First-principles data

| formula | case | theory | remark | result |
|---|---|---|---|---|
| hydroxylated α-cristobalite SiO₂(101) with 4.9 single silanols per nm² | reaction O-Fe(C5H5)* + H2 → O-FeH* + CpH (co-reactant's ligand exchange; following O-H* + FeCp2 → O-Fe(C5H5)* + CpH; the grafted Fe is bonded to one O and one OH of the surface), 1.63 nm² cell | transition-state theory on RPBE//r2SCAN+rVV10 | r2SCAN+rVV10 missed its lab check on barriers | log10(rate/s⁻¹) per free site from the gas at 1 Torr, 100 °C -11.3; log10(rate/s⁻¹) per free site from the gas at 1 Torr, 200 °C -8.1; log10(rate/s⁻¹) per free site from the gas at 1 Torr, 300 °C -6.1; log10(rate/s⁻¹) per free site from the gas at 1 Torr, 400 °C -4.6 |
| (2×1) Ge(100) with one fluorine atom chemisorbed on each atom of the surface dimers | etch step (*Ge)2GeF2 + HCl(g) → (*Ge)GeClF2 + *GeH (HCl breaking the Ge-Ge back bond; once the site has reacted with 1 F2), 1.28 nm² cell | transition-state theory on HSE06-D3(BJ)//r2SCAN+rVV10 with a ωB97M-V cluster correction | r2SCAN+rVV10 missed its lab check on barriers | log10(r/s⁻¹) for barrier crossing per vacant site from the gas at 1 Torr and 25 °C -25.6; log10(r/s⁻¹) for barrier crossing per vacant site from the gas at 1 Torr and 250 °C -13.5; log10(r/s⁻¹) for barrier crossing per vacant site from the gas at 1 Torr and 600 °C -6.9; common logarithm of the rate coefficient in s⁻¹ for crossing the barrier from the adsorbed state at 25 °C -20.0; common logarithm of the rate coefficient in s⁻¹ for crossing the barrier from the adsorbed state at 250 °C -6.0; common logarithm of the rate coefficient in s⁻¹ for crossing the barrier from the adsorbed state at 600 °C 1.5 |